First-principles data

o-HfO2 [Pca21], pair made of a N substitutional on O and a Sr substitutional on Hf, most stable geometry for each charge state by DFT-HSE06 (remark: not checked against measurements) → lowest eigenvalue of the elastic dipole tensor in charge state +1, with the Fermi level at the VBM (positive for lattice expansion) 17.8 eV, middle principal elastic dipole moment at charge +1, Fermi level at VBM (sign convention: positive expands the crystal) 25.5 eV, largest principal value of the elastic dipole tensor in charge state +1 with the Fermi level at the VBM (positive for lattice expansion) 34.6 eV
monoclinic ZrO2 [P21/c], pair made of a Ca substitutional on Zr and a Ta substitutional on Zr, most stable geometry for each charge state by DFT-r2SCAN (remark: not checked against measurements) → lowest eigenvalue of the elastic dipole tensor in charge state -1, with the Fermi level at the VBM (positive for lattice expansion) 1.6 eV, middle principal elastic dipole moment at charge -1, Fermi level at VBM (sign convention: positive expands the crystal) 2.8 eV, largest principal value of the elastic dipole tensor in charge state -1 with the Fermi level at the VBM (positive for lattice expansion) 7.7 eV
zinc-blende GaAs [F-43m], Pt on Ga's site, in its lowest form at each charge by DD-r2SCAN (remark: the spin is unsure) → lowest eigenvalue of the elastic dipole tensor in charge state +1, with the Fermi level at the VBM (positive for lattice expansion) -3.5 eV, middle principal elastic dipole moment at charge +1, Fermi level at VBM (sign convention: positive expands the crystal) -3.5 eV, largest principal value of the elastic dipole tensor in charge state +1 with the Fermi level at the VBM (positive for lattice expansion) 6.4 eV
4H-SiC, pair made of a Ga substitutional on Si and an O substitutional on C, most stable geometry for each charge state by DFT-HSE06 (remark: not checked against measurements) → lowest eigenvalue of the elastic dipole tensor in charge state +1, with the Fermi level at the VBM (positive for lattice expansion) 1.3 eV, middle principal elastic dipole moment at charge +1, Fermi level at VBM (sign convention: positive expands the crystal) 4.5 eV, largest principal value of the elastic dipole tensor in charge state +1 with the Fermi level at the VBM (positive for lattice expansion) 4.5 eV
AlN, pair made of a Ca substitutional on Al and a Hf substitutional on Al, most stable geometry for each charge state by DFT-HSE06 (remark: not checked against measurements) → lowest eigenvalue of the elastic dipole tensor in charge state +1, with the Fermi level at the VBM (positive for lattice expansion) 24.2 eV, middle principal elastic dipole moment at charge +1, Fermi level at VBM (sign convention: positive expands the crystal) 25.5 eV, largest principal value of the elastic dipole tensor in charge state +1 with the Fermi level at the VBM (positive for lattice expansion) 28.3 eV
α-Al2O3 [R-3c], pair made of a La substitutional on Al and a Zn substitutional on Al, most stable geometry for each charge state by DFT-HSE06 (remark: the supercell may bias an open shell's anisotropy; not checked against measurements) → P_min (q = 0), lowest principal value of the elastic dipole tensor Pij (P > 0 for expansion) 26.4 eV, intermediate principal elastic dipole component, charge 0 (sign convention: positive = expansive) 36.7 eV, P1 in the 0 charge state (elastic dipole principal values ordered P1 ≥ P2 ≥ P3, positive for dilatation of the crystal) 45.3 eV
quartz (SiO2) [P3221], pair made of an As substitutional on Si and a Si-site vacancy, most stable geometry for each charge state by DFT-HSE06 (remark: the supercell may bias an open shell's anisotropy; depends on the cell's size; not checked against measurements) → P_min (q = 0), lowest principal value of the elastic dipole tensor Pij (P > 0 for expansion) -24.9 eV, intermediate principal elastic dipole component, charge 0 (sign convention: positive = expansive) 2.8 eV, P1 in the 0 charge state (elastic dipole principal values ordered P1 ≥ P2 ≥ P3, positive for dilatation of the crystal) 9.4 eV
HfZrO4 [Pc], La on Zr's site next to Ti on Hf's site, an ordered alloy, in its lowest form at each charge by DFT-HSE06 (remark: not checked against measurements) → lowest eigenvalue of the elastic dipole tensor in charge state -1, with the Fermi level at the VBM (positive for lattice expansion) 10.1 eV, middle principal elastic dipole moment at charge -1, Fermi level at VBM (sign convention: positive expands the crystal) 12.5 eV, largest principal value of the elastic dipole tensor in charge state -1 with the Fermi level at the VBM (positive for lattice expansion) 18.5 eV
GaN, pair made of a Zn substitutional on Ga and Be in an interstitial position, most stable geometry for each charge state by DFT-r2SCAN (remark: not checked against measurements) → lowest eigenvalue of the elastic dipole tensor in charge state +1, with the Fermi level at the VBM (positive for lattice expansion) 6.6 eV, middle principal elastic dipole moment at charge +1, Fermi level at VBM (sign convention: positive expands the crystal) 7.5 eV, largest principal value of the elastic dipole tensor in charge state +1 with the Fermi level at the VBM (positive for lattice expansion) 10.7 eV
Si, Te-vacancy complex, most stable geometry for each charge state by DFT-r2SCAN → lowest eigenvalue of the elastic dipole tensor in charge state +1, with the Fermi level at the VBM (positive for lattice expansion) -12.7 eV, middle principal elastic dipole moment at charge +1, Fermi level at VBM (sign convention: positive expands the crystal) 1.7 eV, largest principal value of the elastic dipole tensor in charge state +1 with the Fermi level at the VBM (positive for lattice expansion) 5.7 eV
sinoite (Si2N2O), Cl in an interstitial position, in the most stable geometry along its diffusion pathway by DFT-PBEsol (remark: not checked against measurements) → lowest eigenvalue of the elastic dipole tensor in charge state +1, with the Fermi level at the VBM (positive for lattice expansion) 2.3 eV, middle principal elastic dipole moment at charge +1, Fermi level at VBM (sign convention: positive expands the crystal) 4.5 eV, largest principal value of the elastic dipole tensor in charge state +1 with the Fermi level at the VBM (positive for lattice expansion) 5.4 eV
rutile SnO2 [P42/mnm], pair made of a Ta substitutional on Sn and a Sn-site vacancy, in the most stable geometry along its diffusion pathway by DFT-PBEsol (remark: not checked against measurements) → lowest eigenvalue of the elastic dipole tensor in charge state -3, with the Fermi level at the VBM (positive for lattice expansion) 3.6 eV, middle principal elastic dipole moment at charge -3, Fermi level at VBM (sign convention: positive expands the crystal) 8.4 eV, largest principal value of the elastic dipole tensor in charge state -3 with the Fermi level at the VBM (positive for lattice expansion) 9.4 eV
diamond (C), pair made of Mg on a lattice site and H in an interstitial position, most stable geometry for each charge state by DFT-HSE06 (remark: the spin is unsure) → lowest eigenvalue of the elastic dipole tensor in charge state +1, with the Fermi level at the VBM (positive for lattice expansion) 32.9 eV, middle principal elastic dipole moment at charge +1, Fermi level at VBM (sign convention: positive expands the crystal) 40.7 eV, largest principal value of the elastic dipole tensor in charge state +1 with the Fermi level at the VBM (positive for lattice expansion) 40.7 eV
beta-Ga2O3 [C2/m], Hf on Ga's site next to N on O's site, in its lowest form at each charge by DD-r2SCAN (remark: the pair may not be bound; the supercell may bias an open shell's anisotropy; not checked against measurements) → lowest eigenvalue of the elastic dipole tensor in charge state +1, with the Fermi level at the VBM (positive for lattice expansion) 9.7 eV, middle principal elastic dipole moment at charge +1, Fermi level at VBM (sign convention: positive expands the crystal) 13.1 eV, largest principal value of the elastic dipole tensor in charge state +1 with the Fermi level at the VBM (positive for lattice expansion) 14.9 eV
rhombohedral perovskite LaAlO3, Sc substitutional on Al, most stable geometry for each charge state by DD-r2SCAN (remark: rough, as the host's stress is far from linear; not checked against measurements) → P_min (q = 0), lowest principal value of the elastic dipole tensor Pij (P > 0 for expansion) 15.1 eV, intermediate principal elastic dipole component, charge 0 (sign convention: positive = expansive) 17.4 eV, P1 in the 0 charge state (elastic dipole principal values ordered P1 ≥ P2 ≥ P3, positive for dilatation of the crystal) 17.4 eV
bixbyite In2O3 [Ia-3], Cr in an interstitial position, in the most stable geometry along its diffusion pathway by DFT-HSE06 (remark: depends on the cell's size; a rival form or path lies close; the supercell may bias an open shell's anisotropy; not checked against measurements) → lowest eigenvalue of the elastic dipole tensor in charge state +3, with the Fermi level at the VBM (positive for lattice expansion) 8.6 eV, middle principal elastic dipole moment at charge +3, Fermi level at VBM (sign convention: positive expands the crystal) 8.6 eV, largest principal value of the elastic dipole tensor in charge state +3 with the Fermi level at the VBM (positive for lattice expansion) 15.5 eV